Computed values

Compound & Space group & Functional & Shear elastic modulus [GPa] & Young's modulus of elasticity [GPa] & Poisson's ratio (μ) & ρ [g/cc] & Bulk modulus B [GPa] & A^U & experiment \\
\hline
BSeF & P3m1 & r²SCAN+rVV10 & 27.8 & 66.5 & 0.20 & 3.81 & 24.6 & 9.3 & - \\
RhCaAs & I4/mmm & r2SCAN & 46.9 & 118 & 0.26 & 6.16 & 80.1 & 0.35 & - \\
CaIr2SiAs & P4/nmm & r2SCAN & 48.8 & 133 & 0.36 & 10.1 & 159 & 0.47 & - \\
MnTi$_{6}$As$_{2}$ & P-62m & r2SCAN & 76.2 & 191 & 0.26 & 5.74 & 127 & 0.36 & - \\
V$_{5}$S$_{8}$ & C2/m & r2SCAN & 51.2 & 124 & 0.21 & 3.76 & 70.1 & 0.24 & density 3.9 g/cm³ (single crystal, F2/m setting, measured density) \\
WVNbTa & F-43m & r2SCAN & 75.5 & 200 & 0.33 & 12.7 & 193 & 0.09 & WVNbTa (Im-3m): density 12.65 g/cm³ (polycrystal, as-cast) \\
AgPd$_{3}$Sr$_{2}$Sb$_{4}$ & P-4m2 & r2SCAN & 22.4 & 61.3 & 0.37 & 7.53 & 76.4 & 0.06 & - \\
Ru$_{2}$Mg$_{2}$Ge & P4/mbm & r2SCAN & 50.0 & 132 & 0.32 & 6.46 & 115 & 0.53 & - \\